At the rev-vdW-DF2 level, O2 adsorbate on Ru(10-15) with a preadsorbed Me-amd density of 2.4 nm⁻² (1.69 nm² cell, Me-amd: N,N'-dimethylacetamidinate) (remark: an adsorbed state may be short-lived; it may split as it lands) shows a total net Bader charge summed over the adsorbate atoms of -0.92 e, a ΔΦ_ads of 0.11 eV and an ω_max of the adsorbate (harmonic) of 590 1/cm.

According to r2SCAN with HSE06 band edges, Br on O's site in wurtzite BeO [P63mc] (in the growth that favours it most, with chemical potentials relative to the elements of -1.74 eV for Br and -5.95 eV for O) (remark: not converged with the cell's size; not checked against measurements) has an energy of formation for net charge +1 with the electron chemical potential at the VBM of -0.17 eV, an energy of formation for net charge 0 with the electron chemical potential at the VBM of 8.20 eV, an energy of formation for net charge -1 with the electron chemical potential at the VBM of 16.68 eV and a formation energy (EF = Eg/2) of 4.61 eV.

At the r2SCAN+rVV10 level, the reaction MoCl5 → MoCl4* + Cl* (dissociative adsorption) on uncovered Cu(100) surface (lateral cell area of 1.01 nm²) shows a ZPE correction to the adsorption energy of the unreacted adsorbed state of 0.00 eV and a zero-point correction to ΔE_rxn, from the separated reactants to the product of -0.01 eV.

According to DFT-HSE06, an Al–P defect pair (Al_Si–P_Si) in zircon (ZrSiO4) (ground-state structure at each charge state q) (remark: not checked against measurements) has an E(+/0) - E_VBM of 0.40 eV, a pressure coefficient of the energy separation from the VBM up to the (+1/0) level of -4 meV/GPa and a d(EC − ET)/dp, +1/0 level of 32 meV/GPa.

At the transition-state theory with Eckart tunneling on ωB97M-V//ωB97X-D3(BJ) level, the gas-phase protolysis SiH(N(CH3)2)(OCH3)2 + CH3OH → Si(N(CH3)2)(OCH3)3 + H2 (remark: this method missed its lab check on rates) shows a log10 of the ratio of reaction rate to collision rate at 100 °C in the high-pressure limit of -20.6, a log10 of the ratio of reaction rate to collision rate at 200 °C in the high-pressure limit of -17.6, a log10 of the ratio of reaction rate to collision rate at 300 °C in the high-pressure limit of -15.6 and a log10 of the ratio of reaction rate to collision rate at 400 °C in the high-pressure limit of -14.2.

At the r2SCAN+rVV10 level, initially bare a-Al2O3 with 9.9 HBr adsorbed per nm² (A = 1.11 nm² per surface cell) (remark: a rebuilt layer, which a real surface needn't reach; one patch of a glass that a learned potential made) shows a mean Bader charge of added H bonded to 1 O of 0.62 e and a ⟨d(H–O)⟩ for added H bonded to 1 O of 0.976 angstrom.

According to DD-r2SCAN, a Hg atom occupying a Sn lattice site in rutile SnO2 [P42/mnm] (total spin moment of 1 μB in the +1 charge state and 2 μB in the 0 charge state) (remark: such values missed their lab check) has a vertical transition energy for radiative electron capture, initial charge state +1 of 2.03 eV, a vertical photoionization energy for electron emission from charge state 0 of 3.88 eV, a vertical transition energy for radiative hole capture, initial charge state 0 of 0.11 eV and a vertical hole photoionization energy of the defect in charge state +1 of 1.96 eV.

At the r2SCAN+rVV10 level, oxygen-deficient, lanthanum-doped HfO2 in the polar Pca21 structure (compensating vacancies on 1.56% of O sites, dopants on 6.25% of cation sites and filling adjacent cation layers one by one along the c axis) (Hf30La2O63 supercell, cell shape and volume relaxed to zero stress) shows a mean Born effective charge on La atoms of 4.26 e, a mean Born effective charge on Hf atoms of 5.19 e and a mean Born effective charge on O atoms of -2.61 e.

According to DFT-HSE06, Be on Si's site next to P on C's site in 4H-SiC [P63mc] (4H polytype, charge 0, spin 1/2, on the hexagonal site of Si and the quasi-cubic site of C, about C1 symmetry, nucleus: C with 1 Be at 1.81 Å and 3 Si at 1.85 to 1.86 Å, 3.0 Å from the atom with the most spin) has a ¹³C isotropic hyperfine parameter a_iso of 6.61 MHz, an anisotropic ¹³C HFC A_aniso (A∥ = A_iso + 2A_aniso) of 6.18 MHz, a site spin magnetisation (Voronoi-cell integration) of 0.057 electrons, a site-projected net spin of s character (PAW sphere) of 0.002 electrons and a p contribution to the site's PAW-sphere spin magnetisation of 0.033 electrons.

At the RPBE//r2SCAN+rVV10 level, the etch step HCl(g) → Cl (on 1 Ti) + H (on 1 O), with the surface's Ti-F formed (HCl splitting its H-Cl bond, starting over Ti and O) on fluorinated TiO2(anatase)(001), 4.7 nm⁻² terminal F (A = 1.28 nm² per surface cell) (remark: not checked against measurements) shows a pre-reaction adsorption energy, negative for a bound state of 0.40 eV and an energy of the product relative to the separated reactants of 0.25 eV.

At the DFT-r2SCAN level, a Mg–vacancy defect pair (Mg_Ga–v_Ga) in GaAs (defect charge of -2) shows an atoms-in-molecules (AIM) charge of one arsenic atom 4.3 Å from the defect's center of -0.89 e, a mean Bader charge per atom for 2 Ga atoms lying 4.3 Å from the defect center of 0.63 e, an atoms-in-molecules (AIM) charge of one gallium atom 5.1 Å from the defect's center of 0.63 e and an atoms-in-molecules (AIM) charge of one gallium atom 5.5 Å from the defect's center of 0.64 e.

According to r2SCAN+rVV10, the reaction Zn-O + NH3 → Zn-NH2 + H-O of one molecule with one Zn-O bond in a-ZnSnO3 (final (product) state at a representative Zn–O bond (2.1 Å), attacked Zn environment 6 O, leaving O environment 3 Zn + 1 Sn at 89°, 107° and 148° to the bond) (remark: a learned potential made the glass; other bonds change too) has a Zn···O separation of the attacked centre and the leaving atom of 3.00 angstrom, a separation between the Zn under attack and the incoming molecule's N of 2.03 angstrom, an internuclear distance r from the transferred H to the N of the attacking molecule of 2.37 angstrom and an interatomic distance between the departing O and the migrating H of 1.03 angstrom.

At the ωB97X-D3(BJ) level, the gas-phase conversion of W(CH3O)2Cl3 to W(CH3O)3Cl2 via protonolysis by CH3OH with release of HCl shows a r(W–O) for the bond formed in the first product of 1.83 angstrom, a W-O Mayer BO (bond formed, product 1) of 1.20, a Hirshfeld charge q(W) in the first product of 0.70 e, a length of the newly formed H–Cl bond in the second product of 1.28 angstrom and a H–Cl Mayer bond order in the second product (new bond) of 0.99.

According to r2SCAN+rVV10, the ligand transfer F* + HCOOH → HCOO* + HF, which hands HCOO to a top Zr atom (originally bonded to 5 F and 3 O) on F-covered monoclinic ZrO2(-111), 18.0 F atoms/nm² (A = 1.33 nm² per surface cell) (remark: the starting site has a lower form; the surface is metastable, as it has a lower form) has a change in zero-point energy from the adsorbed state to the transition state of -0.11 eV, a zero-point energy correction to the transition-state energy, relative to the separated reactants of -0.04 eV and a ZPE correction to the adsorption energy before reaction of 0.07 eV.

At the r2SCAN ΔSCF on r2SCAN+rVV10 geometries level, a C atom (bonded to O and 2 Co) of intact adsorbed dicobalt hexacarbonyl tert-butylacetylene on p(2×2) asymmetric-dimer reconstruction of clean Ge(100) (adsorbate coverage of 0.78 per nm²) (remark: not checked against measurements; partly dissociated, with a bond stretched by over 18%) shows an initial-state part of the C 1s shift (relative to C bonded to O and Co in gaseous CCTBA, a mean over 6 such atoms) of 0.09 eV.

At the r2SCAN on HSE06 geometries level, a Cr atom occupying a Ti lattice site in tetragonal SrTiO3 [I4/mcm] (charge +1, spin 1/2, about C1 symmetry, nucleus: Cr with 6 O at 1.75 to 2.11 Å, part of the defect and with the most spin) (remark: not checked against measurements; some of the distortion may be the host's own) shows a ⁵³Cr quadrupole coupling constant of -4.97 MHz.

According to r2SCAN+rVV10, an O vacancy near the interface of SiO2 on Si0.75Ge0.25(001) strained to Si (5.7 Å into the amorphous SiO2 from interface 1, total charge 0, reaction: Si-Si + HCl → Si-Cl + H-Si) (remark: one path at one site in one model; an end point may not be fully relaxed; may include a change elsewhere in the stack; more than one step, with one saddle converged; the reactants have a lower arrangement; not checked against measurements) has an activation energy of the forward reaction of 1.33 eV.

At the LAK ΔSCF on r2SCAN geometries level, a Hf atom (bonded to 4 O at 1.94 to 2.16 Å and 1 N at 2.02 Å; 2.0 Å from the defect's centre; 2.9 Å into the monoclinic HfO2(001) from the electrode's outer plane) at an O vacancy (2.0 Å into the monoclinic HfO2(001) from the electrode's outer plane) in a stack of monoclinic HfO2(001) between TaN(001) electrodes (remark: atoms' shifts narrowly missed their lab check; one small model of the interface; the stack has a lower, rebuilt form; atoms move off their sites; without the defect, a final state screened by an electron from the metal, up to 1 eV under the poorly screened one; a final state screened by an electron from the metal, up to 1 eV under the poorly screened one; the frozen core made Hf's shifts 21% too large in test molecules) shows a defect-induced shift in the Hf 4f binding energy of the same atom of -0.16 eV.

According to ωB97X-D3(BJ), an intermediate of the gas-phase ligand exchange Mo(CH2CHCH2)Cp(CO)2 + AlH(CH3)2 → MoHCp(CO)2 + Al(CH2CHCH2)(CH3)2 (singlet spin state, old bonds retained alongside the new) has a Mo–C separation for the bond that undergoes scission in the reaction of 2.29 angstrom, a Mayer bond order of the Mo–C bond broken in the reaction of 1.24, an Al–H separation for the bond that undergoes scission in the reaction of 1.77 angstrom, a Mayer bond order of the Al–H bond broken in the reaction of 0.26, a Mo-H bond distance (bond that forms during the reaction) of 1.75 angstrom and a Mayer bond order (MBO) of the Mo–H bond created during the reaction of 0.62.

According to B2GP-PLYP-D3(BJ)//ωB97X-D3(BJ), the gas-phase dissociative ionization e⁻ + SbH(tBu)2 → Sb(tBu)2 + H⁺ + 2 e⁻ (remark: not checked against measurements) has a thermodynamic threshold energy at 0 K of 16.33 eV.

At the DFT-r2SCAN level, a vacancy on an O site with F incorporated, near the interface of SiO2 on Si(001) (structure model 3) (0.4 Å into the a-SiO2 from interface 1) (remark: one site in one model; the passivant doesn't stay bonded at the defect; its rebonding leaves an atom further out short of a bond; its depth differs with its charge; not checked against measurements) shows an Eb (>0 bound) vs. interstitial F at 5.2 Å in a-SiO2, EF at Si mid-gap of 1.38 eV and a fluorine binding energy relative to the interstitial 5.2 Å inside amorphous SiO2, with the Fermi level at the silicon conduction band minimum (positive if bound) of 1.00 eV.

According to harmonic transition-state theory on rev-vdW-DF2, the reaction SiH3Cl* → SiH3* + Cl* on Si-terminated NbSi2(10-12) precovered with 13.7 Si per nm² (1.53 nm² cell) (remark: this method missed its lab check on clean surfaces' barriers; the surface itself rearranges; the layer has a lower arrangement that the search missed) has a 300 °C reverse rate constant per site at unit coverages, log10(k/s⁻¹) of -0.9.

At the PBEsol on rescaled r2SCAN geometries level, a free-standing 0.42 nm thick (11-20) film of Pd2Al3 [P-3m1] (2-atomic-layer-thick film) (remark: not checked against measurements) shows an excess energy with respect to bulk at 0 K of 0.718 eV atom⁻¹ and an excess energy per unit nominal surface area at 0 K of 1.53 J/m^2.

According to r2SCAN on HSE06 geometries, an Y–vacancy defect pair (Y_La–v_O) in A-type La2O3 (charge -1, spin 1/2, on the O site with 6 La at a mean 2.73 Å, about C1 symmetry, nucleus: La with 7 O at 2.31 to 2.77 Å, 3.96 Å from the atom with the most spin) (remark: this charge is never the stable one; the defect's images may have set the spin's place) has a site spin magnetisation (Voronoi-cell integration) of 0.007 electrons.